Task: estimate the G0W0@ωB97X-D3(BJ)//ωB97X-D3(BJ) result for gaseous SiHMe (name: hydrido(methyl)silicon) (remark: not checked against measurements).
Answer: BE of occupied level 5 (levels counted from the highest, degeneracies grouped) 22.7 eV